First-principles data

With r2SCAN with HSE06 band edges, we obtain for an As-on-Al antisite defect in CuAu-ordered Ga0.5Al0.5As an E_ZPL (hole capture, initial charge 0) of 0.96 eV, a reorganisation energy λ for hole capture by a centre of charge 0 of 0.12 eV, an average phonon energy for hole capture in charge state 0 of 29 meV, a lower bound on the Huang–Rhys factor S for hole capture in charge state 0 of 4.3, a classical barrier for nonradiative hole capture in charge state 0 of 1.39 eV and a luminescence peak if a centre of charge 0 captures a hole radiatively of 0.83 eV.